Calculated properties

Crystal & Space group & Case & Method & Remark & Specific surface energy [J m⁻²] \\
\hline
NiAs-type SnPt (21$\bar{3}$0) & P6$_{3}$/mmc, no. 194 & - & PBEsol & - & 1.19 \\
Ca3YS4 & Pmmm & (010) surface & r2SCAN & - & 0.58 \\
Hf$_{3}$Pb$_{7}$O$_{20}$ (310) & P2/c, no. 13 & - & r2SCAN & - & 1.18 \\
titanium tritelluride (101) & P2$_{1}$/m, no. 11 & - & r2SCAN+D4 & - & 0.21 \\
B2 MoTa (210) & - & - & r2SCAN & - & 3.25 \\
ZrRuBeSi & F-43m & (111) surface & PBEsol & may be polar & 1.78 \\
BiY$_{2}$O$_{2}$ (112) & Cmce, no. 64 & - & r2SCAN & perhaps lowered by a distortion & 0.90 \\
Pt$_{12}$Ni$_{6}$Ti$_{13}$N$_{6}$ (100) & Pm$\bar{3}$m, no. 221 & - & r2SCAN & - & 1.89 \\
Cu6Mg3Zn4Al4Se16 & P1 & (010) surface & r2SCAN & - & 0.46 \\
Al$_{4}$GaTi$_{2}$Ge (011) & Cmmm, no. 65 & - & PBEsol & - & 1.52 \\
Fe$_{7}$Mn$_{2}$Si$_{3}$ (100) & P$\bar{1}$, no. 2 & - & r2SCAN & - & 1.75 \\
NbLi$_{3}$Se$_{4}$ (110) & Pna2$_{1}$, no. 33 & - & r2SCAN+rVV10 & - & 0.33 \\